MACE-MPA-0 (machine-learned potential) predicts that cubic GaAl3Fe8Cr4 [P-43m, No. 215] has an enthalpy of formation of -0.04 eV atom⁻¹.
GGA-PBEsol gives the point defect N_O (3-fold site) in monoclinic NbGdO4 [C2/c, No. 15] (substituted fraction x = 1/16) a max. atomic spin moment ms of 6.877 μB.